Relaxed structures from a DFT study of Si on Se's site in MgZn7Se8 (F-43m)

They can include metastable forms and reference structures, such as a clean host or a free molecule. Learned potentials proposed many of the starting structures, and made any amorphous part.

A periodic cell (Mg8Se63SiZn56, charge +1, atomic moments summing to 0.6 μB), relaxed in r2SCAN:
128
Lattice="-11.4043 0 11.4043 0 11.4043 11.4043 -11.4043 11.4043 0" pbc="T T T"
Mg -5.712 5.709 0.025
Zn -8.577 8.556 0.02
Zn -2.831 0.005 2.838
Zn -5.711 2.855 2.858
Zn -2.85 5.695 2.865
Zn -11.412 8.559 2.86
Zn -5.709 8.551 2.863
Se -4.28 4.269 4.278
Se -7.13 7.118 4.276
Se -9.972 9.974 4.268
Se -12.831 12.83 4.269
Mg -5.692 0.007 5.685
Zn -2.853 2.85 5.699
Zn -8.545 2.858 5.698
Mg -11.385 5.729 5.688
Zn -5.7 5.702 5.703
Zn -2.861 8.543 5.703
Zn -8.542 8.56 5.693
Zn -11.376 11.427 5.678
Mg -5.711 11.391 5.699
Zn -8.584 14.223 5.679
Mg -11.412 17.088 5.699
Zn -14.206 8.624 5.791
Se -7.123 4.27 7.127
Se -4.28 7.121 7.13
Se -9.985 12.825 7.138
Se -9.925 7.157 7.159
Se -7.162 9.94 7.166
Se -12.777 10.03 7.15
Se -15.647 12.857 7.156
Se -12.873 15.639 7.161
Zn -11.357 2.808 8.55
Zn -5.692 2.856 8.545
Zn -0.017 8.537 8.543
Zn -11.353 8.574 8.526
Zn -11.425 14.246 8.549
Zn -5.737 14.216 8.519
Zn -8.532 5.703 8.554
Zn -2.858 5.696 8.551
Zn -5.703 8.548 8.552
Zn -19.955 11.395 8.564
Zn -14.246 11.43 8.557
Zn -8.553 11.401 8.551
Zn -2.854 11.39 8.558
Zn -8.603 17.08 8.559
Zn -17.172 8.626 8.662
Zn -13.885 5.357 8.907
Se -15.649 15.643 9.946
Se -9.971 4.27 9.967
Se -12.801 7.167 9.998
Se -7.152 7.156 9.951
Se -9.935 9.946 9.959
Se -15.669 9.995 9.994
Se -4.281 9.972 9.979
Se -18.524 12.819 9.964
Se -7.14 12.826 9.99
Se -12.87 12.87 9.966
Se -10.012 15.67 9.995
Se -12.842 18.525 9.976
Zn -11.368 5.691 11.43
Zn -8.54 8.548 11.404
Zn -2.857 8.549 11.401
Zn -14.284 8.562 11.441
Zn -17.117 11.42 11.425
Mg -11.407 11.402 11.408
Zn -5.708 11.396 11.399
Zn -19.954 14.243 11.398
Zn -2.848 14.218 11.432
Zn -14.264 14.266 11.417
Zn -8.577 14.252 11.409
Mg -17.102 17.099 11.408
Zn -11.437 17.105 11.416
Mg -11.401 22.795 11.393
Se -12.836 4.274 12.821
Se -9.976 7.134 12.831
Se -18.532 9.964 12.826
Se -7.135 9.982 12.833
Se -15.682 12.83 12.839
Se -4.29 12.817 12.839
Se -21.35 12.853 12.848
Se -9.995 18.52 12.841
Se -15.651 7.151 12.877
Se -12.869 9.944 12.866
Se -9.961 12.863 12.873
Se -18.568 15.634 12.851
Se -7.171 15.638 12.862
Se -12.853 15.689 12.857
Se -15.651 18.565 12.862
Se -12.862 21.34 12.857
Zn -11.407 2.841 14.239
Zn -8.575 5.676 14.232
Zn -5.707 8.555 14.237
Zn -19.956 11.405 14.242
Zn -11.42 8.544 14.256
Zn -14.265 11.402 14.261
Zn -8.563 11.409 14.255
Zn -17.118 14.252 14.26
Zn -11.418 14.262 14.259
Zn -14.28 17.123 14.282
Zn -8.556 17.101 14.259
Se -15.65 9.937 15.649
Se -18.57 12.848 15.643
Se -7.166 12.859 15.647
Se -21.364 15.634 15.635
Se -18.566 18.527 15.644
Se -15.645 21.339 15.642
Se -12.866 7.152 15.652
Se -9.995 9.977 15.671
Se -12.842 12.831 15.686
Se -9.95 15.643 15.651
Se -15.719 15.687 15.69
Se -12.885 18.586 15.679
Zn -8.592 8.521 17.07
Zn -11.426 11.391 17.101
Zn -14.314 14.235 17.08
Zn -17.199 17.082 17.165
Si -15.982 18.807 18.204
Se -12.84 9.968 18.532
Se -9.958 12.8 18.512
Se -18.6 15.628 18.541
Se -12.84 15.613 18.523
Se -18.559 21.312 18.524
Se -15.654 12.844 18.569
Se -21.364 18.552 18.561
Se -12.862 12.861 21.342
Se -21.348 21.33 21.334
Se -15.683 15.623 21.354
Se -18.587 18.54 21.353

A periodic cell (Mg8Se63SiZn56, charge +1, atomic moments summing to 0.5 μB), relaxed in r2SCAN with forces of up to 0.14 eV/Å left:
128
Lattice="-11.4043 0 11.4043 0 11.4043 11.4043 -11.4043 11.4043 0" pbc="T T T"
Zn -2.831 2.822 0.028
Mg -5.681 5.677 0.03
Zn -8.576 8.567 0.028
Zn -2.828 0.029 2.827
Zn -11.389 8.576 2.842
Zn -8.553 5.699 2.861
Zn -2.851 5.701 2.859
Zn -5.706 8.553 2.861
Se -4.281 4.277 4.274
Se -7.133 7.128 4.276
Se -9.966 9.988 4.27
Se -12.816 12.845 4.264
Mg -5.685 0.033 5.69
Zn -8.553 2.87 5.694
Zn -2.837 2.869 5.685
Zn -5.701 5.709 5.701
Mg -0.008 5.698 5.703
Zn -2.855 8.548 5.704
Zn -8.559 8.553 5.703
Zn -11.401 11.414 5.686
Mg -5.704 11.392 5.708
Zn -8.574 14.238 5.698
Se -7.133 4.285 7.125
Se -4.28 7.13 7.131
Se -12.844 9.98 7.102
Se -9.988 12.823 7.14
Se -9.957 7.163 7.157
Se -7.168 9.939 7.164
Se -15.643 12.885 7.153
Se -12.863 15.649 7.167
Zn -8.577 0.048 8.547
Zn -5.695 2.877 8.543
Zn -8.552 5.72 8.545
Zn -11.436 8.537 8.542
Zn -14.228 11.444 8.513
Zn -8.593 17.093 8.539
Zn -11.388 2.842 8.579
Zn -2.854 5.709 8.55
Zn -5.708 8.553 8.558
Zn -0.017 8.562 8.561
Zn -8.575 11.377 8.556
Zn -2.854 11.399 8.56
Zn -5.717 14.199 8.585
Zn -11.413 14.259 8.561
Zn -17.431 8.908 8.9
Se -7.166 7.162 9.949
Se -9.976 9.921 9.939
Se -15.645 15.654 9.946
Se -9.974 4.286 9.978
Se -12.861 7.094 9.963
Se -15.635 10.006 10
Se -4.28 9.974 9.983
Se -18.525 12.843 9.972
Se -7.154 12.795 9.994
Se -12.863 12.862 9.956
Se -9.979 15.674 9.99
Se -12.833 18.533 9.981
Zn -8.552 2.867 11.402
Zn -11.41 5.707 11.402
Mg -5.702 5.707 11.401
Zn -14.232 8.513 11.424
Zn -8.566 8.551 11.398
Zn -2.854 8.557 11.405
Mg -22.795 11.399 11.401
Mg -11.405 11.394 11.404
Zn -5.704 11.388 11.418
Zn -17.104 11.451 11.431
Zn -8.558 14.243 11.415
Zn -14.254 14.269 11.398
Zn -11.411 17.11 11.401
Se -12.828 4.279 12.832
Se -9.987 7.129 12.832
Se -18.522 9.982 12.825
Se -7.144 9.964 12.834
Se -4.288 12.826 12.834
Se -12.825 15.678 12.833
Se -9.983 18.525 12.837
Se -15.651 7.159 12.874
Se -12.867 9.939 12.861
Se -21.341 12.87 12.855
Se -15.67 12.854 12.853
Se -9.954 12.852 12.868
Se -7.174 15.642 12.868
Se -18.563 15.659 12.871
Se -15.649 18.566 12.864
Se -12.856 21.351 12.856
Zn -11.389 2.868 14.243
Zn -5.7 8.558 14.247
Zn -19.949 11.418 14.245
Zn -14.228 17.131 14.231
Zn -8.566 5.71 14.25
Zn -11.41 8.552 14.258
Zn -14.257 11.393 14.258
Zn -8.554 11.404 14.255
Zn -17.126 14.267 14.265
Zn -11.398 14.253 14.256
Zn -5.71 14.256 14.26
Se -15.649 9.941 15.649
Se -7.175 12.867 15.649
Se -9.958 15.653 15.648
Se -12.863 18.583 15.646
Se -15.661 21.408 15.592
Se -12.865 7.16 15.651
Se -9.978 9.971 15.682
Se -12.825 12.817 15.674
Se -18.56 12.866 15.657
Se -21.343 15.653 15.653
Se -15.636 15.685 15.7
Se -18.524 18.529 15.689
Zn -8.58 8.525 17.091
Zn -11.409 11.393 17.105
Zn -14.231 14.217 17.124
Zn -17.185 17.005 17.07
Mg -11.413 17.109 17.109
Zn -14.342 20.021 17.061
Si -15.365 18.27 18.275
Se -12.835 9.976 18.533
Se -9.988 12.841 18.516
Se -18.581 21.372 18.527
Se -15.651 12.851 18.571
Se -18.545 15.649 18.565
Se -12.852 15.624 18.57
Se -21.361 18.567 18.572
Zn -14.326 17.005 19.998
Se -21.335 21.348 21.339
Se -12.856 12.853 21.352
Se -15.669 15.574 21.402
Se -18.572 18.527 21.367

A periodic cell (Mg4Se31SiZn28, charge +1, atomic moments summing to 0.6 μB), relaxed in r2SCAN:
64
Lattice="0 11.4043 0 -11.4043 0 0 0 0 11.4043" pbc="T T T"
Zn -2.827 2.805 0.03
Zn -8.557 2.874 0.015
Mg -5.695 5.706 0.002
Zn -8.582 8.582 0.003
Se -4.282 1.41 1.412
Se -1.424 4.28 1.418
Se -10 7.145 1.392
Se -4.231 7.178 1.428
Se -7.13 9.99 1.412
Se -1.436 9.979 1.423
Se -9.931 1.478 1.463
Se -7.16 4.267 1.467
Zn -2.825 0.013 2.825
Zn -5.71 2.839 2.82
Zn -11.381 2.879 2.849
Zn -8.589 5.729 2.824
Zn -2.827 5.747 2.818
Zn -11.397 8.586 2.82
Zn -5.655 8.59 2.806
Zn -8.531 0.027 2.851
Se -7.134 7.186 4.245
Se -1.431 7.19 4.194
Se -4.217 9.971 4.2
Se -7.145 1.475 4.254
Se -1.422 1.458 4.253
Se -9.939 4.272 4.252
Se -4.244 4.289 4.252
Se -9.966 10.002 4.253
Zn -6.045 5.389 5.374
Zn -2.873 8.534 5.648
Zn -11.399 0.027 5.665
Zn -8.587 2.829 5.692
Zn -2.839 2.832 5.721
Mg -0.025 5.73 5.691
Zn -8.586 8.589 5.719
Mg -5.677 11.394 5.683
Se -9.989 1.432 7.123
Se -9.955 7.172 7.145
Se -1.405 10.003 7.088
Se -4.24 1.454 7.15
Se -7.143 4.268 7.155
Se -1.478 4.266 7.166
Se -7.139 9.937 7.152
Si -4.001 7.379 7.343
Zn -8.553 0.013 8.534
Zn -2.822 0.001 8.518
Zn -11.402 8.587 8.519
Zn -5.678 2.817 8.562
Zn -0.018 2.85 8.56
Zn -2.905 5.619 8.637
Zn -8.595 5.726 8.556
Zn -5.785 8.526 8.629
Se -1.456 1.449 9.936
Se -1.443 7.154 9.939
Se -9.94 9.957 9.916
Se -4.261 9.977 9.945
Se -7.142 1.44 9.966
Se -4.257 4.183 10.002
Se -9.987 4.277 9.969
Se -7.207 7.141 9.982
Mg -11.366 0.023 11.385
Zn -5.731 0.007 11.382
Zn -0.019 5.696 11.384
Zn -2.839 8.583 11.402

A periodic cell (Mg8Se63SiZn56, charge +1, atomic moments summing to 0.6 μB), relaxed in r2SCAN:
128
Lattice="-11.4043 0 11.4043 0 11.4043 11.4043 -11.4043 11.4043 0" pbc="T T T"
Zn -2.83 2.818 0.027
Mg -5.694 5.681 0.015
Zn -2.829 0.027 2.811
Zn -8.553 11.39 2.847
Zn -8.56 5.698 2.864
Zn -2.855 5.687 2.86
Zn -5.698 8.53 2.867
Zn -11.395 14.244 2.851
Se -4.282 4.266 4.276
Se -7.131 7.113 4.28
Se -9.975 9.958 4.271
Se -12.829 12.826 4.272
Zn -8.565 2.864 5.701
Zn -2.856 2.853 5.693
Zn -5.703 5.695 5.7
Mg -0.015 5.685 5.694
Zn -8.55 8.536 5.702
Zn -2.862 8.536 5.705
Zn -11.403 11.395 5.672
Mg -5.704 11.381 5.704
Zn -8.582 14.211 5.694
Se -7.129 4.271 7.122
Se -4.284 7.115 7.123
Se -12.834 9.956 7.129
Se -9.993 12.807 7.131
Se -9.947 7.148 7.157
Se -7.164 9.929 7.157
Se -15.65 12.863 7.153
Se -12.872 15.64 7.158
Zn -5.703 2.858 8.541
Zn -8.552 5.693 8.545
Zn -2.863 5.698 8.54
Zn -5.704 8.54 8.544
Zn -14.24 11.427 8.529
Zn -8.55 11.384 8.543
Zn -11.416 14.255 8.544
Zn -8.59 0.022 8.573
Zn -11.388 8.532 8.562
Zn -0.022 8.544 8.555
Zn -17.212 8.623 8.595
Zn -2.843 11.381 8.571
Zn -5.667 14.206 8.586
Zn -8.596 17.118 8.565
Se -7.162 7.15 9.934
Se -9.947 9.94 9.941
Se -12.864 12.861 9.946
Se -15.652 15.643 9.936
Se -9.971 4.262 9.979
Se -12.802 7.115 10.011
Se -15.649 9.952 9.959
Se -4.286 9.963 9.973
Se -18.527 12.824 9.973
Se -7.143 12.816 9.978
Se -9.984 15.665 9.979
Se -12.842 18.518 9.972
Zn -11.385 5.674 11.429
Mg -5.711 5.69 11.389
Zn -14.24 8.523 11.435
Zn -8.555 8.538 11.382
Zn -2.852 8.554 11.388
Zn -17.13 11.389 11.4
Mg -11.405 11.396 11.408
Zn -5.701 11.396 11.395
Zn -19.961 14.244 11.404
Zn -14.262 14.262 11.391
Zn -8.552 14.25 11.415
Zn -11.417 17.102 11.394
Zn -8.574 19.953 11.423
Mg -11.393 22.791 11.408
Se -12.826 4.259 12.845
Se -9.978 7.131 12.83
Se -18.526 9.951 12.833
Se -7.146 9.976 12.813
Se -15.668 12.797 12.808
Se -4.29 12.825 12.827
Se -12.836 15.674 12.828
Se -9.991 18.515 12.835
Se -15.653 18.557 12.836
Se -15.648 7.144 12.873
Se -12.866 9.937 12.871
Se -21.343 12.849 12.865
Se -9.954 12.863 12.865
Se -18.561 15.636 12.864
Se -7.173 15.648 12.87
Se -12.864 21.337 12.854
Zn -8.582 5.684 14.222
Zn -5.687 8.569 14.197
Zn -17.111 14.206 14.215
Zn -14.24 17.137 14.223
Zn -11.417 8.539 14.264
Zn -14.259 11.384 14.269
Zn -8.553 11.411 14.253
Zn -11.403 14.259 14.262
Zn -5.706 14.258 14.253
Zn -11.415 19.955 14.253
Se -18.56 12.848 15.648
Se -7.174 12.874 15.647
Se -15.674 21.406 15.578
Se -12.872 7.149 15.651
Se -15.651 9.929 15.651
Se -9.987 9.976 15.673
Se -12.835 12.823 15.68
Se -21.341 15.638 15.652
Se -15.642 15.644 15.66
Se -9.969 15.66 15.66
Se -18.549 18.563 15.656
Se -12.895 18.581 15.662
Zn -17.436 16.767 16.771
Zn -14.343 20.028 17.042
Zn -8.602 8.558 17.123
Zn -11.417 11.393 17.114
Mg -5.711 11.418 17.097
Mg -11.442 17.107 17.128
Zn -14.237 14.213 17.152
Se -12.841 9.961 18.531
Se -9.99 12.831 18.528
Se -15.648 12.826 18.573
Se -18.542 15.647 18.574
Se -12.88 15.634 18.601
Se -21.372 18.553 18.562
Se -18.604 21.369 18.556
Si -15.364 18.805 18.827
Zn -11.41 14.241 19.975
Zn -14.295 17.07 20.022
Se -21.352 21.326 21.346
Se -12.858 12.838 21.362
Se -15.647 15.593 21.399
Se -18.573 18.544 21.357

A periodic cell (Mg8Se63SiZn56, charge +3, atomic moments summing to 0.5 μB), relaxed in r2SCAN:
128
Lattice="-11.4043 0 11.4043 0 11.4043 11.4043 -11.4043 11.4043 0" pbc="T T T"
Zn -2.863 2.801 0.118
Mg -5.732 5.718 0.086
Zn -11.255 8.676 2.688
Zn -5.709 2.85 2.872
Zn -8.547 5.698 2.869
Zn -2.858 5.698 2.895
Zn -5.723 8.565 2.876
Zn -14.238 11.38 2.868
Zn -11.412 14.215 2.866
Se -4.281 4.264 4.287
Se -7.132 7.121 4.282
Se -9.948 10 4.263
Se -12.843 12.803 4.291
Mg -11.348 5.78 5.628
Zn -8.499 2.868 5.686
Zn -2.853 2.854 5.705
Zn -5.691 5.705 5.702
Mg -0.026 5.69 5.704
Zn -2.872 8.53 5.697
Zn -8.538 8.56 5.687
Zn -11.446 11.349 5.69
Mg -17.066 11.401 5.685
Mg -5.715 11.377 5.702
Zn -8.652 14.19 5.694
Se -7.11 4.27 7.128
Se -4.28 7.122 7.131
Se -12.901 9.844 7.077
Se -10.029 12.767 7.13
Se -9.936 7.159 7.156
Se -7.169 9.94 7.163
Se -15.647 12.854 7.154
Se -12.872 15.638 7.161
Zn -8.503 5.723 8.517
Zn -2.849 5.703 8.541
Zn -11.376 8.567 8.519
Zn -5.7 8.553 8.54
Zn -14.245 11.39 8.485
Zn -8.569 11.381 8.549
Zn -2.857 11.371 8.518
Zn -11.43 14.237 8.537
Zn -17.092 14.254 8.549
Zn -8.555 0.017 8.557
Zn -0.014 8.56 8.565
Zn -5.731 14.183 8.574
Zn -8.64 17.104 8.558
Zn -11.073 2.576 8.849
Zn -17.436 8.919 8.912
Zn -14.003 5.446 9.15
Se -7.158 7.167 9.937
Se -9.96 9.93 9.947
Se -12.868 12.81 9.912
Se -15.641 15.642 9.93
Se -9.96 4.337 9.996
Se -15.645 10.012 10.021
Se -4.279 9.992 9.958
Se -18.528 12.84 9.981
Se -7.149 12.796 9.994
Se -9.99 15.643 9.969
Se -12.83 18.53 9.968
Se -12.778 7.201 10.091
Zn -14.239 14.242 11.331
Mg -5.682 5.711 11.362
Zn -8.554 8.546 11.391
Zn -19.946 8.569 11.396
Zn -2.835 8.581 11.361
Mg -11.403 11.401 11.401
Zn -5.707 11.381 11.409
Zn -17.107 11.454 11.445
Zn -8.558 14.248 11.411
Zn -19.95 14.259 11.411
Zn -11.381 17.115 11.358
Zn -11.384 5.7 11.517
Zn -14.285 8.576 11.52
Se -18.52 9.988 12.825
Se -7.14 9.958 12.832
Se -21.348 12.869 12.849
Se -12.78 15.631 12.75
Se -18.591 15.712 12.84
Se -9.924 18.514 12.78
Se -15.65 18.598 12.807
Se -12.86 21.384 12.819
Se -12.836 4.262 12.869
Se -15.659 7.158 12.911
Se -9.972 7.156 12.868
Se -12.863 9.981 12.894
Se -9.944 12.847 12.862
Se -4.297 12.779 12.874
Se -15.651 12.871 12.851
Se -7.181 15.623 12.887
Zn -14.105 17.199 14.005
Zn -17.285 14.155 14.095
Zn -5.694 8.556 14.224
Zn -19.947 11.419 14.235
Zn -11.371 14.264 14.233
Zn -8.609 5.694 14.28
Zn -11.425 8.572 14.282
Zn -14.266 11.404 14.289
Zn -8.549 11.406 14.25
Se -12.672 18.583 15.414
Se -15.579 15.87 15.624
Se -12.866 7.163 15.655
Se -15.652 9.944 15.655
Se -9.984 9.995 15.688
Se -12.812 12.85 15.677
Se -7.153 12.838 15.654
Se -18.566 12.872 15.666
Se -21.377 15.628 15.656
Se -9.943 15.628 15.663
Se -18.561 18.552 15.682
Se -15.639 21.288 15.65
Zn -14.141 19.852 16.873
Zn -14.36 14.145 16.998
Zn -8.619 8.546 17.116
Zn -11.439 11.374 17.109
Zn -17.465 17.012 17.145
Si -15.057 17.496 17.393
Se -13.367 16.111 18.335
Se -12.841 9.962 18.524
Se -9.967 12.827 18.494
Se -18.582 21.368 18.53
Se -15.662 12.868 18.556
Se -18.637 15.579 18.606
Se -21.381 18.563 18.567
Se -12.907 12.905 21.314
Se -18.567 18.519 21.341
Se -21.342 21.358 21.339
Se -15.73 15.567 21.463
Mg -11.411 11.428 22.777

A periodic cell (Mg8Se63SiZn56, charge +3, atomic moments summing to 0.5 μB), relaxed in r2SCAN:
128
Lattice="-11.4043 0 11.4043 0 11.4043 11.4043 -11.4043 11.4043 0" pbc="T T T"
Mg -5.698 5.698 0.063
Zn -8.615 8.569 0.095
Zn -2.733 0.175 2.691
Zn -5.707 2.902 2.834
Zn -8.571 5.722 2.874
Zn -2.855 5.706 2.867
Zn -11.469 8.57 2.905
Zn -5.711 8.555 2.883
Zn -8.588 11.39 2.854
Se -4.279 4.286 4.277
Se -7.135 7.131 4.287
Se -10.001 9.969 4.291
Se -12.808 12.874 4.276
Mg -5.647 0.212 5.6
Zn -14.361 8.82 5.592
Zn -8.566 2.927 5.682
Zn -2.836 2.899 5.698
Zn -5.701 5.719 5.703
Mg -0.026 5.732 5.714
Mg -11.438 5.774 5.688
Zn -8.55 8.558 5.705
Zn -2.875 8.564 5.722
Zn -11.425 11.398 5.688
Mg -5.711 11.373 5.707
Zn -8.601 14.151 5.718
Se -7.133 4.293 7.126
Se -4.283 7.132 7.135
Se -12.88 9.981 7.128
Se -9.95 7.165 7.156
Se -7.174 9.942 7.169
Se -10.03 12.799 7.154
Se -15.622 12.914 7.175
Se -12.857 15.669 7.172
Zn -5.684 2.909 8.538
Zn -8.556 5.711 8.544
Zn -11.386 8.569 8.514
Zn -5.705 8.558 8.545
Zn -14.248 11.445 8.546
Zn -11.358 2.819 8.555
Zn -2.859 5.719 8.554
Zn -0.035 8.565 8.562
Zn -8.564 11.391 8.555
Zn -2.839 11.388 8.579
Zn -5.692 14.159 8.574
Zn -11.437 14.261 8.567
Zn -8.626 17.088 8.578
Zn -8.659 0.184 8.723
Zn -13.895 5.357 8.88
Zn -17.206 8.531 8.899
Se -7.169 7.164 9.932
Se -9.971 9.946 9.944
Se -9.967 4.274 9.979
Se -12.816 7.161 9.988
Se -15.652 9.969 9.999
Se -4.285 9.977 9.982
Se -7.157 12.817 9.997
Se -18.469 12.852 9.998
Se -12.881 12.867 9.967
Se -15.643 15.667 9.956
Se -10.013 15.674 10.001
Se -12.832 18.538 9.981
Mg -11.379 0.011 11.385
Zn -14.243 2.868 11.391
Zn -11.398 5.699 11.404
Mg -5.701 5.734 11.377
Zn -8.542 8.565 11.357
Zn -2.838 8.578 11.384
Zn -17.109 11.38 11.445
Mg -11.41 11.412 11.406
Zn -5.709 11.402 11.393
Zn -19.95 14.248 11.392
Zn -14.264 14.276 11.411
Zn -8.568 14.265 11.418
Zn -11.429 17.121 11.424
Zn -14.26 8.543 11.469
Se -12.829 4.292 12.828
Se -9.987 7.163 12.82
Se -7.157 9.982 12.827
Se -15.658 12.797 12.824
Se -4.301 12.894 12.775
Se -15.644 18.577 12.848
Se -12.838 21.364 12.835
Se -15.652 7.165 12.891
Se -12.845 9.939 12.871
Se -18.542 9.973 12.853
Se -21.34 12.879 12.86
Se -9.967 12.874 12.863
Se -18.512 15.627 12.857
Se -12.849 15.692 12.852
Se -7.197 15.667 12.871
Se -10.041 18.539 12.886
Zn -8.878 5.375 13.922
Zn -5.568 8.703 14.138
Zn -11.407 2.859 14.247
Zn -8.557 11.443 14.237
Zn -17.11 14.148 14.242
Zn -14.251 17.146 14.24
Zn -11.439 8.552 14.294
Zn -14.241 11.383 14.272
Zn -11.404 14.273 14.258
Se -15.624 21.617 15.469
Se -7.212 12.938 15.607
Se -15.625 15.586 15.64
Se -12.883 7.171 15.665
Se -15.646 9.945 15.651
Se -9.961 9.981 15.666
Se -18.584 12.832 15.656
Se -12.807 12.812 15.678
Se -21.352 15.642 15.698
Se -9.995 15.691 15.656
Se -13.009 18.631 15.729
Se -18.072 18.781 16.12
Zn -17.38 16.565 16.859
Zn -11.414 11.384 17.108
Zn -14.242 14.157 17.133
Zn -8.66 8.64 17.189
Si -16.726 19.651 17.876
Se -12.83 9.98 18.536
Se -9.946 12.819 18.496
Se -12.824 15.606 18.524
Se -18.387 21.379 18.497
Se -15.648 12.82 18.578
Se -18.603 15.585 18.606
Se -21.35 18.577 18.582
Se -12.852 12.875 21.342
Se -15.694 15.654 21.34
Se -21.319 21.336 21.331
Se -18.665 18.497 21.449

A periodic cell (Mg4Se31SiZn28, charge +3, atomic moments summing to 0.5 μB), relaxed in r2SCAN with forces of up to 0.11 eV/Å left:
64
Lattice="0 11.4043 0 -11.4043 0 0 0 0 11.4043" pbc="T T T"
Zn -8.511 2.821 0.001
Zn -2.813 2.861 0.013
Zn -11.372 5.692 0.02
Mg -5.659 5.73 0.025
Zn -2.807 8.549 0.035
Zn -8.57 8.562 0.041
Zn -5.662 11.364 0.035
Se -4.243 1.444 1.383
Se -1.395 4.288 1.442
Se -1.373 9.932 1.43
Se -7.13 9.97 1.425
Se -9.922 1.477 1.452
Se -7.098 4.23 1.45
Se -9.992 7.15 1.465
Se -4.199 7.167 1.46
Zn -8.825 5.394 2.555
Zn -2.675 0.124 2.709
Zn -5.558 8.677 2.743
Zn -8.56 0.008 2.824
Zn -5.668 2.801 2.837
Zn -2.806 5.729 2.837
Zn -11.371 2.853 2.855
Zn -0.045 8.542 2.929
Se -4.192 10.186 4.06
Se -7.193 1.498 4.205
Se -4.176 4.205 4.245
Se -1.349 1.436 4.28
Se -9.943 4.262 4.295
Se -1.57 7.219 4.32
Se -9.948 9.966 4.266
Se -6.672 7.36 4.646
Zn -5.911 5.192 5.489
Mg -5.615 0.174 5.603
Zn -2.943 8.788 5.596
Zn -8.563 2.812 5.711
Zn -2.779 2.794 5.734
Mg -0.009 5.789 5.686
Zn -8.629 8.593 5.743
Zn -11.392 11.364 5.696
Si -5.31 8.177 6.425
Se -9.938 1.37 7.129
Se -1.362 4.218 7.133
Se -6.97 9.939 7.068
Se -1.442 9.96 7.125
Se -4.182 1.466 7.191
Se -7.157 4.198 7.212
Se -9.906 7.158 7.168
Zn -11.384 8.548 8.517
Zn -2.805 0.001 8.576
Zn -11.35 2.801 8.572
Zn -5.638 2.808 8.578
Zn -8.597 5.671 8.577
Zn -8.603 0.126 8.716
Zn -2.464 5.351 8.879
Zn -5.815 8.569 8.88
Se -9.902 9.916 9.911
Se -7.049 1.411 10.008
Se -1.435 1.46 9.956
Se -9.959 4.247 10.005
Se -4.239 4.251 9.962
Se -7.233 7.091 10.02
Se -1.371 7.145 9.988
Se -4.225 9.955 9.993
Mg -11.343 0.004 11.378

A periodic cell (Mg8Se63SiZn56, charge +3, atomic moments summing to 0.5 μB), relaxed in r2SCAN:
128
Lattice="-11.4043 0 11.4043 0 11.4043 11.4043 -11.4043 11.4043 0" pbc="T T T"
Mg -5.701 5.691 0.063
Zn -8.622 8.561 0.102
Zn -2.737 0.169 2.689
Zn -5.711 2.896 2.838
Zn -8.573 5.717 2.874
Zn -2.861 5.702 2.871
Zn -5.718 8.553 2.889
Zn -8.594 11.386 2.858
Se -4.287 4.282 4.28
Se -7.141 7.126 4.289
Se -10.006 9.961 4.289
Se -12.813 12.868 4.275
Mg -5.647 0.197 5.599
Zn -14.377 8.806 5.593
Zn -8.567 2.924 5.681
Zn -2.842 2.894 5.697
Zn -5.707 5.716 5.706
Mg -0.03 5.725 5.712
Mg -11.441 5.768 5.686
Zn -8.554 8.553 5.706
Zn -2.88 8.557 5.722
Zn -11.434 11.388 5.684
Mg -5.714 11.372 5.71
Zn -8.611 14.143 5.721
Se -7.137 4.288 7.126
Se -4.287 7.127 7.136
Se -12.892 9.973 7.125
Se -9.953 7.158 7.156
Se -7.176 9.937 7.168
Se -10.039 12.79 7.153
Se -15.628 12.909 7.171
Se -12.863 15.664 7.17
Zn -5.687 2.906 8.534
Zn -8.558 5.706 8.542
Zn -11.395 8.562 8.507
Zn -5.709 8.554 8.544
Zn -14.258 11.442 8.545
Zn -11.357 2.811 8.556
Zn -2.863 5.714 8.553
Zn -0.042 8.559 8.56
Zn -8.57 11.384 8.551
Zn -2.841 11.382 8.581
Zn -5.697 14.155 8.576
Zn -11.446 14.253 8.563
Zn -8.633 17.083 8.579
Zn -8.667 0.177 8.725
Zn -13.891 5.347 8.884
Zn -17.247 8.56 8.907
Se -7.171 7.16 9.929
Se -9.978 9.939 9.939
Se -9.968 4.269 9.978
Se -12.818 7.155 9.992
Se -15.661 9.966 10
Se -4.287 9.972 9.981
Se -18.472 12.846 9.994
Se -7.164 12.811 9.994
Se -12.888 12.861 9.966
Se -15.648 15.663 9.954
Se -10.021 15.664 9.998
Se -12.834 18.531 9.98
Mg -11.38 0.006 11.384
Zn -14.247 2.861 11.397
Zn -11.396 5.694 11.407
Mg -5.704 5.73 11.375
Zn -8.545 8.562 11.351
Zn -2.838 8.573 11.38
Mg -11.415 11.406 11.403
Zn -5.712 11.398 11.39
Zn -19.951 14.24 11.391
Zn -14.269 14.272 11.408
Zn -8.573 14.26 11.418
Zn -11.432 17.113 11.42
Zn -14.272 8.535 11.47
Zn -17.117 11.378 11.451
Se -12.832 4.29 12.829
Se -9.988 7.16 12.822
Se -7.161 9.979 12.821
Se -15.663 12.795 12.826
Se -4.307 12.887 12.776
Se -12.851 15.683 12.848
Se -15.643 18.572 12.843
Se -12.839 21.359 12.832
Se -15.662 7.16 12.896
Se -12.853 9.935 12.868
Se -18.55 9.967 12.857
Se -21.343 12.874 12.86
Se -9.973 12.868 12.861
Se -18.514 15.622 12.855
Se -7.201 15.66 12.873
Se -10.046 18.532 12.885
Zn -8.876 5.374 13.924
Zn -5.571 8.699 14.126
Zn -11.411 2.853 14.247
Zn -8.558 11.441 14.234
Zn -17.11 14.149 14.246
Zn -14.248 17.141 14.233
Zn -11.447 8.547 14.291
Zn -14.247 11.38 14.272
Zn -11.407 14.267 14.258
Zn -11.471 19.967 14.305
Se -15.628 21.606 15.463
Se -7.213 12.93 15.61
Se -15.625 15.587 15.644
Se -12.886 7.165 15.665
Se -15.65 9.942 15.654
Se -9.966 9.979 15.66
Se -18.588 12.829 15.658
Se -12.809 12.804 15.678
Se -21.356 15.637 15.695
Se -9.997 15.684 15.656
Se -13.013 18.625 15.727
Se -18.09 18.77 16.097
Zn -17.383 16.563 16.863
Zn -11.417 11.376 17.108
Zn -14.242 14.15 17.133
Zn -8.668 8.626 17.176
Si -16.739 19.611 17.866
Se -12.835 9.974 18.535
Se -9.947 12.813 18.494
Se -12.822 15.599 18.525
Se -18.388 21.358 18.49
Se -15.65 12.816 18.58
Se -18.61 15.579 18.607
Se -21.356 18.57 18.581
Se -12.855 12.87 21.345
Se -15.695 15.647 21.341
Se -21.324 21.327 21.333
Se -18.671 18.49 21.453
